Y$_2$GeWO$_8$ (I$\bar{4}$) / r²SCAN + spin-orbit coupling / valence spin splitting: 9 meV / conduction spin splitting: 0.00 meV / conduction spin splitting coefficient α: 0.06 eV Å
Rh-Ir-Zn compound Rh$_3$IrZn$_2$ (P4/mmm) / r²SCAN / states at the Fermi level: 0.82 per eV per atom
rubidium manganese bromide (Rb$_2$MnBr$_4$) (P2$_1$/m) / r²SCAN+U+rVV10 shifted to the HSE06 gap / onset of direct absorption at 1 per μm: 5.01 eV / calculated onset above band gap: 0.20 eV / onset of direct absorption at 10 per μm: 5.32 eV / direct absorption at 589 nm: 0.00 per μm / efficiency of an ideal solar cell 0.5 μm thick by direct absorption: 0.0 %
Ni15AlGe4 (P4/mmm) / r²SCAN / mean Bader charge (Ni): -0.20 e / mean Bader charge (Al): 2.05 e / mean Bader charge (Ge): 0.22 e
scandium cobalt telluride (Sc$_{12}$Co$_5$Te) (Immm) / r²SCAN / field gradient Vzz (Te): -3.21 ×10²¹ V/m² / field gradient's asymmetry (Te): 0.55
lanthanum tungsten carbide (La$_3$WC$_3$) (Cmcm) / r²SCAN / permittivity at 633 nm (ε1): 8.7 / permittivity at 633 nm (ε2): 14
V-W-Mo compound VW$_6$Mo (P4/mmm) / r²SCAN / states at Fermi level with spin-orbit coupling: 0.36 per eV per atom
SrCu2Si (R-3m) / r²SCAN / field gradient Vzz (Sr): -6.76 ×10²¹ V/m² / field gradient's asymmetry (Sr): 0.00 / quadrupole coupling size (Sr): 49.8 MHz / highest NQR line (Sr): 8.31 MHz / field gradient Vzz (Cu): 6.98 ×10²¹ V/m² / field gradient's asymmetry (Cu): 0.00